First-principles data

## titanium sulfide TiS in P-6m2
DFT-LDA results
Fermi velocity averaged over the Fermi surface: 2.238 10⁵ m/s